Calculated properties

evGW@r²SCAN predicts that Ba$_2$Ca$_4$Se$_5$S [C2, no. 5] has a calculated band gap E$_g$ of 4.02 eV.
DFT-r2SCAN gives beta-silicon carbide a calculated band gap E$_g$ of 1.71 eV. As measured, SiC (F-43m) has a band gap of 2.36 eV (3C, 300 K).
DFT-HSE06 predicts that Rb4AuBr3 [Cmmm] has a calculated band gap E$_g$ of 3.92 eV.
DFT-HSE06 predicts that TiHf$_4$AlC$_2$ [P$\bar{6}$m2, no. 187] has a calculated band gap E$_g$ of 0.00 eV.